{"formula": "formation of CH2CH* and H* from adsorbed C2H4 on (010)-oriented ScSi with Sc/Si surface termination (Miller indices for c < a < b)", "xc": "r2SCAN+rVV10//rev-vdW-DF2", "remark": "the same calculation in rev-vdW-DF2 missed its lab check", "barrier height from the adsorbed reactant to the transition state [eV]": 0.98, "E_a,app (from the gas-phase reactant) [eV]": -0.04}
{"formula": "elementary step NH3* + * → NH2* + H* on C54-TiSi2(111) with Si termination", "xc": "rev-vdW-DF2", "remark": "this method missed its lab check", "barrier height from the adsorbed reactant to the transition state [eV]": 0.92, "E_a,app (from the gas-phase reactant) [eV]": 0.23}
{"formula": "reaction Cu(cyclo[CH2CH2CHCHCH2CHCHCH])* → Cu* + cyclo[CH2CH2CHCHCH2CHCHCH]* on Al-terminated θ-CuAl2(001)", "xc": "optB88-vdW//rev-vdW-DF2", "remark": "the same calculation in rev-vdW-DF2 missed its lab check; the saddle has no imaginary mode on a rigid slab; the surface itself rearranges", "barrier height from the adsorbed reactant to the transition state [eV]": 0.43}
{"formula": "loss of one H atom from adsorbed SiH2Cl to the W(110) surface, leaving SiHCl* and H*", "xc": "optB88-vdW//rev-vdW-DF2", "remark": "the same calculation in rev-vdW-DF2 missed its lab check", "barrier height from the adsorbed reactant to the transition state [eV]": 0.04}
{"formula": "the reaction RuF3* → RuF2* + F* on Ru/Si-terminated CsCl-type RuSi(110)", "xc": "RPBE//rev-vdW-DF2", "barrier height from the adsorbed reactant to the transition state [eV]": 0.18}
{"formula": "H2* → 2 H* on (CH3)3CN-precovered Mo(110) (1.7 (CH3)3CN/nm²)", "case": "1.75 nm² cell", "xc": "rev-vdW-DF2", "remark": "this method missed its lab check on clean surfaces' barriers", "barrier height from the adsorbed reactant to the transition state [eV]": 0.07, "reverse reaction barrier with respect to separately adsorbed products [eV]": 1.21, "E_a,app (from the gas-phase reactant) [eV]": -0.32}
{"formula": "PH* → H* + P* on the Si-terminated PtSi(011) surface (b < a < c setting)", "xc": "r2SCAN+rVV10//rev-vdW-DF2", "remark": "the same calculation in rev-vdW-DF2 missed its lab check", "barrier height from the adsorbed reactant to the transition state [eV]": 0.61}
{"formula": "reaction Mo(NH3)* → Mo* + NH3* on Mo/N-terminated β-Mo2N(001)", "xc": "r2SCAN+rVV10//rev-vdW-DF2", "remark": "the same calculation in rev-vdW-DF2 missed its lab check", "barrier height from the adsorbed reactant to the transition state [eV]": 0.75}
{"formula": "decomposition of adsorbed SiIOC(CH3)(CHC(CH3)(O)) to adsorbed acetylacetonate and adsorbed SiI on the silicon-terminated (011) face of RhSi in the MnP structure (indexed with b < a < c)", "case": "acac: acetylacetonate", "xc": "RPBE//rev-vdW-DF2", "barrier height from the adsorbed reactant to the transition state [eV]": 1.06}
{"formula": "the reaction SiH3F* → SiH2F* + H* on Si-terminated tetragonal WSi2(112)", "xc": "r2SCAN+rVV10//rev-vdW-DF2", "remark": "the same calculation in rev-vdW-DF2 missed its lab check", "barrier height from the adsorbed reactant to the transition state [eV]": 0.26, "E_a,app (from the gas-phase reactant) [eV]": -0.04}
{"formula": "the reaction SiF2I2* → SiF2I* + I* on Si-terminated IrSi(011) (axes b < a < c)", "xc": "rev-vdW-DF2", "remark": "this method missed its lab check", "barrier height from the adsorbed reactant to the transition state [eV]": 0.12, "E_a,app (from the gas-phase reactant) [eV]": -0.50}
{"formula": "dissociation of adsorbed SiHCl3 into SiCl3* and H* on Si-terminated NiSi2(111)", "xc": "r2SCAN+rVV10//rev-vdW-DF2", "remark": "the same calculation in rev-vdW-DF2 missed its lab check", "barrier height from the adsorbed reactant to the transition state [eV]": 0.61, "E_a,app (from the gas-phase reactant) [eV]": 0.20}
{"formula": "the reaction CH2CH(CH2)O* → CH2CHCH2* + O* on Ir(211)", "xc": "rev-vdW-DF2", "remark": "this method missed its lab check", "barrier height from the adsorbed reactant to the transition state [eV]": 0.70}
{"formula": "the reaction cyclo[C(C)CCC(CC)CHCH]* → cyclo[C(C)CCC(C)CHCH]* + C* on Ru(10-15)", "xc": "r2SCAN+rVV10//rev-vdW-DF2", "remark": "the same calculation in rev-vdW-DF2 missed its lab check", "barrier height from the adsorbed reactant to the transition state [eV]": 1.73}
{"formula": "the reaction CH3OH* → CH3O* + H* on N/Ti-terminated TiN(100)", "xc": "RPBE//rev-vdW-DF2", "barrier height from the adsorbed reactant to the transition state [eV]": 0.45, "E_a,app (from the gas-phase reactant) [eV]": 0.31}
{"formula": "the reaction CH3CHC* → CH2CHC* + H* on Al-terminated Al3Ti(110)", "xc": "r2SCAN+rVV10//rev-vdW-DF2", "remark": "the same calculation in rev-vdW-DF2 missed its lab check", "barrier height from the adsorbed reactant to the transition state [eV]": 1.45}
{"formula": "loss of one H atom from adsorbed CH3N to the Ni(111) surface, leaving CH2N* and H*", "xc": "RPBE//rev-vdW-DF2", "barrier height from the adsorbed reactant to the transition state [eV]": 1.04}
{"formula": "dissociation of adsorbed SiBrI3 into SiI3* and Br* on Si-terminated NbSi2(10-12)", "xc": "optB88-vdW//rev-vdW-DF2", "remark": "the same calculation in rev-vdW-DF2 missed its lab check; the path may rise further; it probably has a faster way to split; only an estimate, as no saddle converged; further bonds break past the saddle", "barrier height from the adsorbed reactant to the transition state [eV]": 0.16, "E_a,app (from the gas-phase reactant) [eV]": -0.77}
{"formula": "surface dissociation step C2H6* + * → C2H5* + H* on Si/Ti-terminated Ti5Si3(0001)", "xc": "RPBE//rev-vdW-DF2", "remark": "the program warned about an electronic state; its magnetic state may differ from rev-vdW-DF2's; the reactant is unbound in this method, so this means little", "barrier height from the adsorbed reactant to the transition state [eV]": 0.82}
{"formula": "dissociation of AlH(N(CH3)3)* into Al(N(CH3)3)* and H* on Al/Co-terminated CoAl(110)", "xc": "rev-vdW-DF2", "remark": "this method missed its lab check", "barrier height from the adsorbed reactant to the transition state [eV]": 0.03}
{"formula": "the reaction CH3CH2CH2* → CH3CHCH2* + H* on Si-terminated Mo3Si(110)", "xc": "RPBE//rev-vdW-DF2", "barrier height from the adsorbed reactant to the transition state [eV]": 1.25}
{"formula": "surface dissociation step CCCHCHCC* + * → CCCHCCC* + H* on Al/Ir-terminated IrAl(110)", "xc": "rev-vdW-DF2", "remark": "this method missed its lab check; a much lower path may exist", "barrier height from the adsorbed reactant to the transition state [eV]": 2.06}
{"formula": "loss of the CH3CH(CH2)CH3 ligand from Al(CH3CH(CH2)CH3)Cl2* to form AlCl2* and CH3CH(CH2)CH3* on the Al-terminated (100) surface of RuAl", "xc": "RPBE//rev-vdW-DF2", "barrier height from the adsorbed reactant to the transition state [eV]": 1.11, "E_a,app (from the gas-phase reactant) [eV]": -0.09}
{"formula": "Al(C2H5)3Cl* dissociation to Al(C2H5)2Cl* + C2H5* on Al3Ta(110)-Al", "xc": "rev-vdW-DF2", "remark": "this method missed its lab check; only an estimate, as no saddle converged", "barrier height from the adsorbed reactant to the transition state [eV]": 0.43}